DFT results

[DFT (PBEsol)] CaYAgIn in F-43m, #216, neutral vacant Ag site, supercell of 32 atoms: average DOS within approximately ±0.4 eV of the Fermi level = 0.593 states/eV per atom
[r2SCAN meta-GGA] Y3SeS2 in P-3m1, neutral N interstitial, 24-atom cell: average DOS within approximately ±0.4 eV of the Fermi level = 0.382 states/eV per atom
[r2SCAN meta-GGA] ordered Mg0.25Cd0.75IrRhAl in P-43m, #215 (remark: doubtful): average DOS within approximately ±0.4 eV of the Fermi level = 0.328 states/eV per atom
[optB88-vdW] Ni2In3 in P-3m1, #164, Lu-on-In substitution (11-fold site), on 1 of 18 sublattice sites: average DOS within approximately ±0.4 eV of the Fermi level = 0.368 states/eV per atom